DFT results

Calculations on the Si_Ga-V_Ga complex in GaP (charge -2, atom: P with 1 Si at 2.22 Å and 2 Ga at 2.36 Å, 2.2 Å from the defect) with PBEsol ΔSCF on r²SCAN geometries (remark: such values missed their lab check, which had only other elements; one k-point can split like atoms by about 0.3 eV) yield a P 2p binding energy shift with respect to the pristine bulk of -0.81 eV.
Calculations on an IrO₂(100)(O-terminated)/Hf₀.₅Zr₀.₅O₂(001)/IrO₂(100)(O-terminated) supercell in short circuit, with Hf₀.₅Zr₀.₅O₂ in the monoclinic P21/c phase (8 cation planes thick, ordered alloy, clamped to the polar phase's lattice, twofold axis a along the polar phase's long axis, rutile IrO2 strained to fit the film, abrupt single-domain model) with TASK on r²SCAN+rVV10 geometries (remark: the same calculation in HSE06 missed its lab check) yield a mean electron SBH of the two contacts of 3.06 eV and an EF − E_VBM (mean of both interfaces) of 2.08 eV.
With r²SCAN+rVV10, we obtain for the reaction O-WF5* + Me2NNH2 → O-WF4(NHNMe2)* + HF (co-reactant's ligand exchange; following O-H* + WF6 → O-WF5* + HF; the grafted W is bonded to one O of the surface) on α-cristobalite SiO2(101) with 4.9 single silanols per nm² (1.63 nm² cell) a saddle-point distance R(W···N) of the bond formed in the reaction of 2.08 Å, a saddle-point distance R(H···O) of the bond formed in the reaction of 1.17 Å, a saddle-point distance R(H···F) of the bond formed in the reaction of 1.12 Å, a TS bond length of the scissile N-H bond of 1.33 Å, a TS bond length of the scissile O-H bond of 1.23 Å and a TS bond length of the scissile W-F bond of 2.35 Å.
With DD-PBE0 on HSE06 geometries, we obtain for the Hf_La-V_O complex in hexagonal La₂O₃ (charge -2, spin 3/2, on the O site with 4 La at a mean 2.39 Å, about C3v symmetry, nucleus: Hf with 3 O at 2.02 Å, part of the defect, 3.41 Å from the atom with the most spin) (remark: hardly checked against measurements for such a metal; the ground state is unsure; the isotropic part lacks core polarization) an A_iso(¹⁷⁷Hf) of -83.6 MHz and an axial part (A∥ − A_iso)/2 of the ¹⁷⁷Hf hyperfine tensor of 1.47 MHz.
Calculations on the point defect W_Al in AlN (charge 0, spin 3/2, about Cs symmetry, nucleus: Al with 4 N at 1.87 to 1.90 Å, 3.18 Å from the atom with the most spin, mean of 2 alike) with HSE06 (remark: the ground state is unsure) yield a quadrupole coupling constant CQ(²⁷Al) of -2.52 MHz, a η of 0.27, a net unpaired spin inside the atomic Voronoi polyhedron of 0.015 electrons, a s-projected spin magnetization within the atom's PAW sphere of 0.004 electrons, a Np↑ − Np↓ in the atom's PAW sphere of 0.006 electrons and a d-orbital spin population in the atom's PAW sphere of 0.002 electrons.
With r²SCAN+rVV10, we obtain for the band of the symmetric Mo-F stretch of F bonded to Ir and Mo (mixed with the Ir-Mo stretch of Mo bonded to five F and Ir; skeletal bend at Mo bonded to five F and Ir; the lower in wavenumber of 2 such; one mode per cell) at the reacting site after the step MoF6 → MoF5* + F* on pristine Ir(111) slab (1.0 nm² cell) (remark: the product may have lower forms) a bond length averaged over the stretching bonds of 2.142 Å, a bond-projected interatomic force constant in Cartesian coordinates of 1.8 eV/Å² and a relative contribution of the named vibration to the band of 40 %.
Calculations on bulk AlP (F-43m) in which Se substitutes for 6.25% of the P (N_Se = 1.5×10²¹ cm⁻³) (periodic array of neutral dopants, at the undoped r2SCAN lattice, no spin-orbit coupling) with TASK on r²SCAN geometries (remark: the same calculation in HSE06 missed its lab check) yield a calculated ΔEg (undoped host, same electron density, jellium background) of -0.093 eV, an optical effective mass of the undoped host with the same number of electrons added in a jellium background of 0.427 m0 and an unscreened plasma frequency of the undoped host with the same number of electrons in a jellium background of 2.22 eV.
Calculations on a Zn atom (bonded to 4 O; to 5 O without the defect; 2.66 Å from the defect) at an O vacancy (charge +2; the missing O was bonded to 1 Ga and 3 Zn; nearest metals Zn at 2.1 Å, Ga at 2.3 Å, Zn at 2.5 Å, Zn at 2.7 Å and Zn at 2.9 Å) in non-crystalline Ga-Zn oxide of metal composition Ga:Zn = 1:2 with r2SCAN (remark: such values missed their lab check; a learned potential made the glass; includes a lasting rearrangement of the glass; the sign means little, as η is near 1) yield a ⁶⁷Zn quadrupolar coupling constant C_Q of -24.5 MHz and a quadrupole asymmetry parameter η of 0.94.